DFT results

We ran r2SCAN molecular dynamics on the recoil ejection of SiF from the surface of Si(111) with an on-top H monolayer (one per top Si) in which F replaces H at an areal density of 7.8 nm⁻² (kick along the outward normal to the group SiF as a whole, which has 3 Si-Si bonds to the surface and whose Si lies 1.61 Å below the highest atom, 1.15 nm² cell at 0 K, one trajectory after a recoil of 7.607 eV) and found that its Δz of SiF at 114.76 fs is 3.50 Å.